Crystal	Symmetry	Case	Method	Remark	Result	measured
cubic cadmium monoxide(001) surface	Fm3̄m	4.7 Å film	LDA	-	surface formation energy 0.85 J m⁻²	CdO (Fm-3m): mean surface energy 0.5 J/m² (rough surface enthalpy from heat of dissolution of powder, heat of solution calorimetry)
tetragonal PdPb₂	I4/mcm	Ni-for-Pd substitution, 1 in 8	WC	-	density of states within about 0.4 eV of the Fermi energy 0.510 states/eV per atom	-
cubic ordered Al₀.₇₅Ga₀.₂₅P	P4̄3m	-	PBE	-	mean atomic volume 20.9 Å3/atom	-
2H-carborundum(112̄0) surface	P6₃mc	9.2 Å film, hydrogen-capped	PBEsol	-	EA 2.40 eV	-
In2Au3Sb5	R3m	(11-20) surface, 6.7 Å film	PET-OMat-S (machine-learned potential)	-	surface formation energy 0.22 J m⁻²	-
Ti3W	Fm-3m	-	PBE	doubtful: it includes the strain energy of another functional's geometry	ΔE_mix vs. Im3̄m W and Im3̄m Ti -23.86 meV atom⁻¹	-
trigonal Al₂NP(112̄0) surface	P3m1	8.7 Å film	SCAN	-	E_vac − E_VBM 5.29 eV	-
tetragonal NiAg₂Al₃(110) surface	P4/mmm	4.2 Å film	r2SCAN	-	WF 4.41 eV	-